We ran vdW-DF3-opt2 on the Hf_In[0] defect in Hf2Zn3In (#69) (36-atom supercell, referenced to the pure elements) (remark: doubtful: it includes the strain energy of another functional's geometry) and found that its formation energy is 1.12 eV.

When the Vac_Zn[0] defect in Sc4IrNi2Zn (#166) (32-atom supercell, referenced to the pure elements) is calculated with PET-OMat-S (machine-learned potential), the formation energy is 0.91 eV.

When a neutral Sr interstitial in rock-salt SrS (Fm-3m) (32-atom cell, S-rich) is calculated with HSE (remark: doubtful: it includes the strain energy of another functional's geometry), the formation energy is 9.68 eV.

When the Vac_Si[0] defect (5-fold site) in ThRuSi3 (#107) (25-atom supercell, referenced to the pure elements) is calculated with HSE (remark: doubtful: it includes the strain energy of another functional's geometry), the formation energy is 1.89 eV.

We ran GGA-PBEsol on a neutral Mg-on-Ga antisite in MgGa2SnO6 (P-3m1) (40-atom cell, from the pure elements) and found that its formation energy is 0.15 eV.

We ran AM05 on the Vac_Ge[0] defect (site 2 of 6) in SnSi6CGe6 (#1) (28-atom supercell, referenced to the pure elements) (remark: doubtful: it includes the strain energy of another functional's geometry) and found that its formation energy is 2.73 eV.

We ran SevenNet-l3i5 (machine-learned potential) on the Sn_i[0] defect in Y3Pt12Sn (#123) (32-atom supercell, referenced to the pure elements) and found that its formation energy is 2.45 eV.

We ran r²SCAN on a neutral Ru vacancy in Hf2RuSi2 (C2/m) (30-atom cell, from the pure elements) and found that its formation energy is 2.30 eV.

We ran GGA-PBEsol on the Vac_Pd[0] defect (site 3 of 4) in Hf2MnPd9 (#123) (24-atom supercell, referenced to the pure elements) and found that its formation energy is 2.26 eV.

When a neutral Zn-on-Au antisite (14-fold site) in CaAu6Zn6 (P6/mmm) (39-atom cell, from the pure elements) is calculated with HSE (remark: doubtful: it includes the strain energy of another functional's geometry), the formation energy is 0.34 eV.

When the Nb_Ru[0] defect (site 1 of 2) in Nb5Ru3 (#123) (32-site supercell, μ_Ru at the Ru-rich limit) is calculated with r²SCAN, the formation energy is 0.04 eV.

When the Y_i[0] defect in YScSe2 (#123) (32-atom supercell, referenced to the pure elements) is calculated with HSE (remark: doubtful: it includes the strain energy of another functional's geometry), the formation energy is 2.76 eV.

When the O_i[0] defect in Cd2Zn5S5Se2 (#160) (42-atom supercell, referenced to the pure elements) is calculated with HSE (remark: doubtful: it includes the strain energy of another functional's geometry), the formation energy is 0.59 eV.

When the Vac_C[0] defect (next to 4 Hf and 2 Ta) in Hf2Ta2C3N (#47) (32-atom supercell, referenced to the pure elements) is calculated with r²SCAN, the formation energy is 1.88 eV.

When a neutral Al vacancy (site 2 of 3) in RuCu4Al10 (I4/mmm) (30-atom cell, from the pure elements) is calculated with HSE (remark: doubtful: it includes the strain energy of another functional's geometry), the formation energy is 2.01 eV.

We ran r²SCAN on the Pb_Te[0] defect (next to 3 Cd, 2 Pb and 1 Sn) in PbCdSnTe3 (#1) (36-atom supercell, referenced to the pure elements) (remark: doubtful: it includes the strain energy of another functional's geometry) and found that its formation energy is 1.74 eV.